DFT results

formula & space group & system & experiment & functional & remark & compression modulus [GPa] \\
\hline
rhombohedral Ti4VC2N3 & R3m & - & - & PET-OMat-S (machine-learned potential) & - & 259 \\
tetragonal Ca2MgZnN & P4/mmm & - & - & DFT (r2SCAN) & - & 57 \\
In3GaTe2Se2 & R3m & - & - & PET-OMat-S+D3(BJ) (machine-learned potential) & - & 27 \\
rhombohedral CeNF & R-3m & using the ThNF cell parameters & - & SevenNet-0 (machine-learned potential) & - & 41 \\
MgSc2HfO6 & R3 & - & - & MACE-MPA-0 (machine-learned potential) & - & 154 \\
cubic LaMn2 & Fd-3m & - & - & vdW-DF & not the ground state & 36 \\
orthorhombic MoMn2AlB4 & Pmmm & - & - & MACE-MPA-0 (machine-learned potential) & - & 219 \\
tetragonal Mn3Co4 & I4mm & - & - & PET-OMat-S (machine-learned potential) & - & 124 \\
trigonal Al3P2As & P3m1 & - & - & GFN1-xTB (tight binding) & - & 69 \\
orthorhombic BaPbZr2O6 & Pmm2 & - & - & SevenNet-l3i5 (machine-learned potential) & - & 125 \\
La4Zn2Al & R-3m & - & - & DFT (r2SCAN) & - & 38 \\
trigonal Ta3TiC2Pb2 & P3m1 & - & - & hybrid DFT (HSE06) & - & 158 \\
trigonal Mo2CrTiN4 & P-3m1 & - & - & MACE-MPA-0 (machine-learned potential) & - & 386 \\
trigonal Al3NP2 & P3m1 & - & - & DFT (PBEsol) & - & 102 \\
Sr3MgO & Pm-3m & - & - & PET-OMat-S (machine-learned potential) & - & 32 \\
tetragonal NaMgAsO4 & I-4 & - & - & DFT (PBEsol) & - & 45 \\
orthorhombic VMnCoNi & Pmmm & - & - & SevenNet-0 (machine-learned potential) & doubtful: it relaxed to a cell whose proportions differ from the given one's by over 8% & 128 \\
cubic magnesium germanide & - & - & bulk modulus = 54.6 GPa (Voigt average from measured stiffnesses) & DFT (PBEsol) & - & 53 \\
rhombohedral Zr5Al2Si3 & R-3m & - & - & PET-OMat-S (machine-learned potential) & - & 93 \\
Mg2C & Fm-3m & - & bulk modulus = 87 GPa (cubic) & PET-OMAD-S (machine-learned potential) & - & 96 \\
monoclinic CaCdAs & C2/m & using the CaZnAs cell parameters & - & DFT (PBEsol) & - & 82 \\
rhombohedral ordered YP0.8Sb0.2 & R-3m & - & - & PET-OMAD-S (machine-learned potential) & - & 81 \\
orthorhombic Co2PtMn & Pmmm & - & - & PET-OMat-S (machine-learned potential) & not the ground state & 134 \\
monoclinic SrLi2Y3S6 & C2/m & - & - & DFT (PBEsol) & - & 59 \\
Ta4IrMg3 & Pmmm & - & - & SevenNet-0 (machine-learned potential) & - & 133 \\
MoRuCo & P63/mmc & - & - & PET-OMat-S (machine-learned potential) & - & 268 \\
W6Cu7 & R-3m & - & - & DFT (PBEsol) & - & 262 \\
hexagonal CaAgAs & P63mc & - & - & DFT (PBEsol) & - & 59 \\
rhombohedral GaB4N3P2 & R3m & - & - & PET-MAD-S 1.6 (machine-learned potential) & - & 219 \\
rocksalt aluminum phosphide & - & - & AlP (F-43m): bulk modulus = 95 GPa & DFT (PBEsol) & - & 109 \\
tetragonal Ca3GeSe4 & P4/mmm & using the Ca3SnSe4 cell parameters & - & MACE-MPA-0 (machine-learned potential) & - & 42 \\
triclinic ordered BeSiP1.5As0.5 & P1 & P1 ordering, 58% unlike pairs & - & PET-OMat-S+D3(BJ) (machine-learned potential) & - & 93 \\